{"compound": "LaLuPt2", "space_group": "Amm2", "method": "PET-MAD-S 1.6 (machine-learned potential)", "compression modulus [GPa]": 92}
{"compound": "TlLi2PO4", "space_group": "I-42m, #121", "method": "SevenNet-l3i5+D3(BJ) (machine-learned potential)", "compression modulus [GPa]": 61}
{"compound": "BiSn3SbSe6", "space_group": "P312, #149", "method": "LDA", "compression modulus [GPa]": 44}
{"compound": "Hf4RuCo", "space_group": "I422", "method": "PBEsol", "compression modulus [GPa]": 148}
{"compound": "intermetallic Mg3Au2In", "space_group": "P4/mmm, #123", "method": "PBEsol", "compression modulus [GPa]": 65}
{"compound": "intermetallic MoNiAl", "space_group": "P-6m2, #187", "method": "EAM (force field)", "compression modulus [GPa]": 98}
{"compound": "TiTa2VC2", "space_group": "Pm", "method": "PET-OMAD-S (machine-learned potential)", "compression modulus [GPa]": 204}
{"compound": "Ag3Al2GaSe6", "space_group": "C2", "method": "LDA", "compression modulus [GPa]": 67}